We ran optB88-vdW on Ga-I and found that its near-Fermi-level density of states (DOS, window half-width ≈ 0.4 eV) is 0.255 states/eV per atom.
When the (100) surface of C54 TiSi₂ in #70 (6.0 Å thick) is calculated with WC (remark: doubtful: it includes the strain energy of another functional's geometry), the surface energy γ is 2.42 J m-2.